Computed values

Within PBE, NaLiTaNbO6 [C2] (-1.5% uniaxial strain along [001]) is found to have a maximum distance from Ta to its first-shell neighbors of 2.054 Å and an average lateral strain of 0.113 %.
Ta3V3B8 [Cm] (-2.4% biaxial strain in the (001) plane) was studied in r2SCAN, where its maximum distance from Ta to its first-shell neighbors equals 2.450 Å and its ε⊥ (normal to the (001) plane) equals 1.631 %.
Within PBE, M'-yttrium tantalate [P2/c] (at 5 GPa) is found to have a maximum distance from Ta to its first-shell neighbors of 2.214 Å and a (V − V0)/V0 of -3.468 %.
Within PBEsol, ordered Ta0.25Nb0.75N [Pmm2] (+4.5% biaxial strain in the (001) plane) is found to have a maximum distance from Ta to its first-shell neighbors of 2.286 Å and an ε⊥ (normal to the (001) plane) of -2.286 %.
Ta3Nb4VN8 [Cm] (+2.4% biaxial strain in the (001) plane) was studied in r2SCAN, where its maximum distance from Ta to its first-shell neighbors equals 2.267 Å and its ε⊥ (normal to the (001) plane) equals -0.981 %.
Within r2SCAN, ZrTaNb2N4 [Pmm2] is found to have a maximum distance from Ta to its first-shell neighbors of 2.228 Å.
Nb4TaVC2N4 [Cm] (+1% uniaxial strain along [100]) was studied in r2SCAN, where its maximum distance from Ta to its first-shell neighbors equals 2.222 Å and its average lateral strain equals -0.236 %.
HfTa2TiSi4 [Pmmm] (at 10 GPa) was studied in PBEsol, where its maximum distance from Ta to its first-shell neighbors equals 2.952 Å and its (V − V0)/V0 equals -5.419 %.